First-principles data

monoclinic indium gallium zinc oxide (InGaZnO4) [P2/m], Sb on the Ga site, Ga and Zn ordered in rows, charge +2, atom: Zn with 5 O at 1.93 to 2.46 Å, 3.3 Å from the defect | r2SCAN | ground-state Bader charge of Zn 1.32 e | change in Zn Bader charge relative to the perfect crystal -0.01 e